Calculated properties

compound	symmetry	functional	result
orthorhombic TiTa₂W	Immm	PBEsol+DMFT	largest long-lived d-shell local moment in the paramagnetic state 0.124 Bohr magnetons; maximum equal-time d-shell moment 1.598 Bohr magnetons; m*/m_band 1.048
tetragonal FeRh₃Al₂	P4/mmm	PBEsol+DMFT	largest long-lived d-shell local moment in the paramagnetic state 2.962 Bohr magnetons; maximum equal-time d-shell moment 3.088 Bohr magnetons